Computed values

Compound	Symmetry	System	Method	Remark	Surface formation energy [J m⁻²]
V2Rh3	Immm, no. 71	(0 0 1) surface, 20.6 Å film	HSE06 hybrid DFT	doubtful: it includes the strain energy of another functional's geometry	2.20